DFT results

At the MACE-MPA-0 (machine-learned potential) level, a (110) slab of orthorhombic TiTaAl2 (#47) (4.6 Å thick) shows a surface energy of 1.71 J/m2. According to GGA-PBEsol, a (110) slab of tetragonal NbNi2In (#123) (4.4 Å thick) has a surface energy of 1.41 J/m2. At the PET-OMat-S (machine-learned potential) level, a (101) slab of tetragonal RbAu4In2 (#140) (6.0 Å thick) shows a surface energy of 0.40 J/m2. According to PBE+D3(BJ), a (11-20) slab of rhombohedral Ga3Al2As5 (#160) (8.1 Å thick) (remark: doubtful: it includes the strain energy of another functional's geometry) has a surface energy of 0.88 J/m2. According to r²SCAN, a (10-10) slab of layered hexagonal AlN (#194) (14.3 Å thick) has a surface energy of 2.09 J/m2. At the GGA-PBEsol level, a (11-20) slab of monoclinic Ga2Al3As5 (#8) (8.0 Å thick) shows a surface energy of 0.75 J/m2. According to r²SCAN, a (001) slab of eta-AuSn4 (#68) (9.8 Å thick) has a surface energy of 0.43 J/m2. According to GGA-PBE, the (100) surface of HfO2 (P42/nmc) (7.1 Å film) (remark: doubtful: it includes the strain energy of another functional's geometry) has a surface energy of 1.23 J/m2. At the GGA-PBEsol level, a (010) slab of monoclinic PtCu3 (#12) (8.1 Å thick) shows a surface energy of 2.04 J/m2. At the r²SCAN+D3(BJ)-ATM level, a (100) slab of rutile-type MgH2 (20.1 Å thick) shows a surface energy of 0.75 J/m2. According to r²SCAN+rVV10, the (110) surface of zinc-blende ScN (F-43m) (5.1 Å film) has a surface energy of 1.90 J/m2. At the GGA-PBEsol level, the (100) surface of NbMo (Cmmm) (9.6 Å film) shows a surface energy of 3.39 J/m2. At the LDA level, a (001) slab of cubic LuN (#225) (7.1 Å thick) (remark: doubtful: it includes the strain energy of another functional's geometry) shows a surface energy of 1.49 J/m2. According to SCAN, a (11-20) slab of rhombohedral Al2PAs (#160) (4.0 Å thick) (remark: doubtful: it includes the strain energy of another functional's geometry) has a surface energy of 0.76 J/m2. At the LDA level, a (0001) slab of hcp Sc (#194) (10.2 Å thick) shows a surface energy of 1.45 J/m2. At the PET-OMAD-S (machine-learned potential) level, a (11-20) slab of hexagonal TaNbC2 (#187) (7.4 Å thick) shows a surface energy of 2.30 J/m2. At the r²SCAN level, a (100) slab of orthorhombic TaNbP2 (#44) (5.0 Å thick) shows a surface energy of 2.87 J/m2. According to GGA-PBE, a (11-20) slab of rhombohedral In2GaAl2P5 (#160) (6.0 Å thick) (remark: doubtful: it includes the strain energy of another functional's geometry) has a surface energy of 0.74 J/m2. According to GGA-PBE, a (11-20) slab of rhombohedral InScZnO4 (#160) (6.8 Å thick) (remark: doubtful: it includes the strain energy of another functional's geometry) has a surface energy of 1.13 J/m2. At the r²SCAN level, a (010) slab of scotlandite (PbSO3) (8.0 Å thick) shows a surface energy of 0.49 J/m2. According to GGA-PBE, a (100) slab of orthorhombic Ga4AlP5 (#44) (5.8 Å thick) has a surface energy of 0.83 J/m2. At the SevenNet-0 (machine-learned potential) level, a (010) slab of monoclinic In4AlP3Sb2 (#8) (8.5 Å thick) shows a surface energy of 0.40 J/m2. At the revPBE level, a (110) slab of InSb (9.2 Å thick) (remark: doubtful: it includes the strain energy of another functional's geometry) shows a surface energy of 0.30 J/m2. According to GGA-PBE, a (111) slab of fluorite-type CoSi2 (#225) (9.2 Å thick) (remark: doubtful: it includes the strain energy of another functional's geometry) has a surface energy of 1.50 J/m2. Experimentally, the (110) surface of ZnTe (F-43m) has a surface energy of 0.56 J/m² ((110) face, fracture energy, fracture experiments). According to PET-OMat-S+D3(BJ) (machine-learned potential), a (110) slab of ZnTe (13.1 Å thick) has a surface energy of 0.46 J/m2. At the GGA-PBE level, the (11-20) surface of MgZnO2 (R-3m) (6.0 Å film) (remark: doubtful: it includes the strain energy of another functional's geometry) shows a surface energy of 1.67 J/m2. At the revPBE level, the (001) surface of Ni2Cu3 (Immm) (6.2 Å film) (remark: doubtful: it includes the strain energy of another functional's geometry) shows a surface energy of 1.47 J/m2. According to GGA-PBEsol, a (010) slab of orthorhombic SnGeO4 (#65) (6.6 Å thick) has a surface energy of 0.98 J/m2. As measured, Al2O3 (phase not stated) has a mean surface energy of 0.905 J/m² (face). At the PET-OMat-S (machine-learned potential) level, a (100) slab of theta-Al2O3 (11.5 Å thick) shows a surface energy of 0.62 J/m2. According to GGA-PBEsol, a (10-10) slab of trigonal CuAl3 (#164) (9.7 Å thick) has a surface energy of 0.76 J/m2. According to GGA-PBE, a (100) slab of orthorhombic PtPdSi2 (#31) (7.1 Å thick) (remark: doubtful: it includes the strain energy of another functional's geometry) has a surface energy of 1.48 J/m2. At the SCAN level, a (110) slab of half-Heusler ZrCoBi (11.0 Å thick) (remark: doubtful: it includes the strain energy of another functional's geometry) shows a surface energy of 1.69 J/m2.